In experiments on TcCl4 (Pbca), the density is 3.3 g/cm³.
Q: What does r2SCAN+rVV10 give for TcCl4 (space group P2/c)?
A: The crystallographic density Dx is 3.30 g/cm³, the decomposition energy (negative if stable) is 15 meV/atom and the E_coh per atom is 3.40 eV/atom.

Q: What does r2SCAN+rVV10 give for Cs2WO4 (space group C2/m)?
A: The crystallographic density Dx is 5.43 g/cm³, the decomposition energy (negative if stable) is -125 meV/atom and the E_coh per atom is 5.45 eV/atom.

Q: What does r2SCAN+rVV10 give for CsAu2Bi (space group I41/amd)?
A: The crystallographic density Dx is 7.94 g/cm³, the E_coh per atom is 2.87 eV/atom and the total DOS at the Fermi energy is 0.139 per eV per atom.

Task: estimate the r²SCAN result for Ag5Cd2O6 (space group P-31m).
Answer: crystallographic density Dx 7.57 g/cm³, decomposition energy (negative if stable) 118 meV/atom, E_coh per atom 2.95 eV/atom and total DOS at the Fermi energy 0.65 per eV per atom